Simulation summary

| formula | symmetry | system | theory | remark | result |
|---|---|---|---|---|---|
| Al3In3Se4S2 | - | sheet | DFT-r2SCAN | - | mean nearest-neighbour distance 2.439 Å; thickness excluding van der Waals radii 5.181 Å; lattice constant a 3.815 Å; b 19.92 Å; mean In–neighbor distance (4 nearest neighbors) 2.644 Å; mean Al–neighbor distance (4 nearest neighbors) 2.464 Å |
| beta-FeB | - | (001) surface, 6.0 Å film | DFT-PBE | - | mean nearest-neighbour distance 1.901 Å; vertical distance between the film's topmost and bottommost nuclei 4.932 Å; shortest interatomic distance d_min 1.670 Å |
| Zr₂Hf₂Te₅Se₃ | - | 2D slab | DFT-PBE | - | mean nearest-neighbour distance 2.774 Å; thickness excluding van der Waals radii 3.693 Å; lattice constant a 7.767 Å; b 13.50 Å; mean Te–neighbor distance (3 nearest neighbors) 2.911 Å |
| trigonal SnSeTe | P3m1 | (112̄0) surface, 4.1 Å film | DFT-PBEsol | - | mean nearest-neighbour distance 2.743 Å; vertical distance between the film's topmost and bottommost nuclei 2.188 Å; shortest interatomic distance d_min 2.679 Å |
| CrPAs | C2/m | (100) surface, 10.9 Å film | DFT-PBEsol | doubtful | mean nearest-neighbour distance 2.344 Å; vertical distance between the film's topmost and bottommost nuclei 9.675 Å; shortest interatomic distance d_min 2.276 Å |
| Nb2CN | P3m1 | (11-20) surface, 9.8 Å film | DFT-PBEsol | - | mean nearest-neighbour distance 2.008 Å; vertical distance between the film's topmost and bottommost nuclei 8.224 Å; shortest interatomic distance d_min 1.965 Å |
| monoclinic NbVS₄ | Pm | 2D slab, 2 layers | PBE+D3(BJ) | - | mean nearest-neighbour distance 2.388 Å; thickness excluding van der Waals radii 8.990 Å; average spacing between adjacent layers 5.872 Å |
| orthorhombic Te | Cmmm | (100) surface, 9.0 Å film | DFT-PBEsol | - | mean nearest-neighbour distance 3.087 Å; vertical distance between the film's topmost and bottommost nuclei 6.405 Å; shortest interatomic distance d_min 3.087 Å |
| orthorhombic GeSiO₄ | Cmmm | (100) surface, 9.1 Å film | DFT-r2SCAN | - | mean nearest-neighbour distance 1.766 Å; vertical distance between the film's topmost and bottommost nuclei 8.556 Å; shortest interatomic distance d_min 1.687 Å |
| rhombohedral Al₃ZnC₃ | R3m | (112̄0) surface, 8.4 Å film | DFT-PBEsol | - | mean nearest-neighbour distance 1.958 Å; vertical distance between the film's topmost and bottommost nuclei 6.871 Å; shortest interatomic distance d_min 1.920 Å |
| GdN | Fm-3m | (001) surface, 14.8 Å film | DFT-PBEsol | - | mean nearest-neighbour distance 2.379 Å; vertical distance between the film's topmost and bottommost nuclei 12.20 Å; shortest interatomic distance d_min 2.332 Å |
| monoclinic GaAl₂Li₃O₆ | C2/m | (010) surface, 8.5 Å film | DFT-r2SCAN | - | mean nearest-neighbour distance 1.881 Å; vertical distance between the film's topmost and bottommost nuclei 7.188 Å; shortest interatomic distance d_min 1.756 Å |
| monoclinic Ga₃Pd₇ | C2/m | (010) surface, 6.2 Å film | DFT-PBE | - | mean nearest-neighbour distance 2.539 Å; vertical distance between the film's topmost and bottommost nuclei 4.140 Å; shortest interatomic distance d_min 2.486 Å |
| CdO | - | (001) film, about 7 Å thick, with Mg for the outermost Cd | DFT-PBEsol | - | mean nearest-neighbour distance 2.142 Å; thickness excluding van der Waals radii 4.450 Å; separation between a replacement atom and the closest atom in the rest of the thin film 2.060 Å |
| Pb3Sn2S5 | C2/m | (010) surface, 4.2 Å film | DFT-PBE | - | mean nearest-neighbour distance 2.672 Å; vertical distance between the film's topmost and bottommost nuclei 2.095 Å; shortest interatomic distance d_min 2.626 Å |
| trigonal Ti₃CN₂ | P3̄m1 | (101̄0) surface, 5.2 Å film | DFT-PBEsol | - | mean nearest-neighbour distance 1.923 Å; vertical distance between the film's topmost and bottommost nuclei 3.979 Å; shortest interatomic distance d_min 1.893 Å |
| tetragonal Pb₂Mn₂Ca | I4/mmm | (100) surface, 4.5 Å film | DFT-PBE | not the ground state | mean nearest-neighbour distance 2.919 Å; vertical distance between the film's topmost and bottommost nuclei 3.383 Å; shortest interatomic distance d_min 2.800 Å |
| orthorhombic TiGe₂ | Immm | (010) surface, 8.8 Å film | DFT-PBEsol | - | mean nearest-neighbour distance 2.705 Å; vertical distance between the film's topmost and bottommost nuclei 7.189 Å; shortest interatomic distance d_min 2.636 Å |
| hexagonal WZrN₂ | P6̄m2 | (112̄0) surface, 7.3 Å film | DFT-PBEsol | - | mean nearest-neighbour distance 2.080 Å; vertical distance between the film's topmost and bottommost nuclei 6.100 Å; shortest interatomic distance d_min 2.015 Å |
| hexagonal AgCl | P6₃mc | (101̄0) surface, 10.9 Å film | DFT-PBEsol | - | mean nearest-neighbour distance 2.487 Å; vertical distance between the film's topmost and bottommost nuclei 8.293 Å; shortest interatomic distance d_min 2.449 Å |
| hexagonal CuAu | P6̄m2 | (112̄0) surface, 7.1 Å film | DFT-PBE | - | mean nearest-neighbour distance 2.586 Å; vertical distance between the film's topmost and bottommost nuclei 5.740 Å; shortest interatomic distance d_min 2.515 Å |
| tetragonal MgNa₄Te₂Cl₂ | I4/mmm | (100) surface, 5.9 Å film | DFT-PBE | - | mean nearest-neighbour distance 2.770 Å; vertical distance between the film's topmost and bottommost nuclei 4.538 Å; shortest interatomic distance d_min 2.685 Å |
| orthorhombic SnMg₂O₄ | Pbam | (100) surface, 5.2 Å film | DFT-PBE | - | mean nearest-neighbour distance 1.968 Å; vertical distance between the film's topmost and bottommost nuclei 4.742 Å; shortest interatomic distance d_min 1.941 Å |
| AlInN₂ | - | thin film exposing the (010) face, about 12 Å thick (on the ordered crystal's own axes), with Ga for the outermost In | DFT-PBEsol | - | mean nearest-neighbour distance 1.914 Å; thickness excluding van der Waals radii 9.014 Å; separation between a replacement atom and the closest atom in the rest of the thin film 1.835 Å |
| TiN | - | (110) surface, 8.9 Å film | DFT-PBEsol | - | mean nearest-neighbour distance 2.032 Å; vertical distance between the film's topmost and bottommost nuclei 7.375 Å; shortest interatomic distance d_min 1.976 Å |
| monoclinic WNbSi₄ | C2/m | (100) surface, 8.0 Å film | DFT-PBEsol | - | mean nearest-neighbour distance 2.550 Å; vertical distance between the film's topmost and bottommost nuclei 6.386 Å; shortest interatomic distance d_min 2.526 Å |
| monoclinic InSbTe₃ | C2/m | 2D slab, 1 layer | PBE+D3(BJ) | - | mean nearest-neighbour distance 2.961 Å; thickness excluding van der Waals radii 7.248 Å; lattice constant a 4.259 Å; b 7.235 Å |
| vacancy-ordered double perovskite PbCs₂Cl₆ | Fm3̄m | (111) surface, 18.8 Å film | DFT-PBE | - | mean nearest-neighbour distance 2.840 Å; vertical distance between the film's topmost and bottommost nuclei 15.50 Å; shortest interatomic distance d_min 2.564 Å |
| trigonal VSe₂ | P3̄m1 | 2D slab, 4 layers | PBE+D3(BJ) | not the ground state | mean nearest-neighbour distance 2.473 Å; thickness excluding van der Waals radii 21.16 Å; average spacing between adjacent layers 5.993 Å |
| tetragonal SrN₂ | I4/mmm | (100) surface, 13.5 Å film | DFT-PBE | - | mean nearest-neighbour distance 1.678 Å; vertical distance between the film's topmost and bottommost nuclei 11.62 Å; shortest interatomic distance d_min 1.204 Å |
| β-BiKS₂ | - | (101̄0) surface, 3.6 Å film | DFT-r2SCAN | - | mean nearest-neighbour distance 2.695 Å; vertical distance between the film's topmost and bottommost nuclei 5.683 Å; shortest interatomic distance d_min 2.402 Å |
| Al3PAs2 | I-4m2 | (100) surface, 7.9 Å film | DFT (LDA) | - | mean nearest-neighbour distance 2.377 Å; vertical distance between the film's topmost and bottommost nuclei 6.441 Å; shortest interatomic distance d_min 2.325 Å |